DFT results

According to r2SCAN+rVV10, a (010) slab of BiY2SbO8 in Cmmm, #65 (10.8-Å-thick slab) has a γ_surf of 0.94 J/m^2. At the DFT-PBEsol level, the (100) surface of IrCo4Al5 in Cmmm (8.1 Å film) shows a γ_surf of 2.36 J/m^2.